Compound	Symmetry	System	Theory	He nearest-neighbour distance at the dislocation core (q = 0) [Å]	Löwdin atomic charge of He at the dislocation core (defect charge state 0) [e]	Core-centre distance of the minimum-energy site, charge 0 [Å]	Excess Voronoi cell volume in the defect-free core at its preferred segregation site (charge state 0) [%]
SiC	P6₃mc, #186	interstitial He atom at the C-type core of the Frank partial of vacancy character, 4H polytype, b = 1/4[0001], line direction ⟨11-20⟩, fault plane (0001), lowest-energy core found, one defect every 12.3 Å along the line	r²SCAN	2.12	0.06	3.1	7.0